DFT results

As4Ga4InSb (R3m), (11-20) face, 8.3 Å film
functional: DFT-PBEsol
conduction band minimum below the vacuum level: 4.01 eV

PbSe2Sn, 2D form
functional: DFT-PBE
conduction band minimum below the vacuum level: 3.14 eV

In2SeTe (Cm), 2D form, 1 layer
functional: PBE+D3
remark: doubtful
conduction band minimum below the vacuum level: 4.12 eV

AgCs2CuO2 (C2/m), (010) face, 8.9 Å film
functional: DFT-PBE
conduction band minimum below the vacuum level: 1.77 eV

HfO4Si (Cmmm), (010) face, 6.5 Å film
functional: DFT-PBE
conduction band minimum below the vacuum level: 5.48 eV

W3S5Se (Cm), sheet, 2 layers
functional: DFT-PBE
remark: doubtful
conduction band minimum below the vacuum level: 3.66 eV

Hf2S8SnTi (Cm), 2D form, 1 layer
functional: PBE+D3(BJ)
conduction band minimum below the vacuum level: 5.65 eV

monoclinic Ge2In2O7, (110) face, 5.3 Å film
functional: HSE06@PBE
conduction band minimum below the vacuum level: 5.65 eV

S2SeZn3 (Imm2), (100) face, 5.7 Å film
functional: DFT (LDA)
conduction band minimum below the vacuum level: 3.98 eV

AlO4Ta (C2/m), (001) face, 12.3 Å film
functional: PBE0@PBE
conduction band minimum below the vacuum level: 2.00 eV

LiNbO2 (P63/mmc), (11-20) surface, 7.3 Å film
functional: DFT-PBEsol
conduction band minimum below the vacuum level: 2.72 eV

B1 NY, (001) face, 4.9 Å film
functional: DFT-PBE
conduction band minimum below the vacuum level: 2.27 eV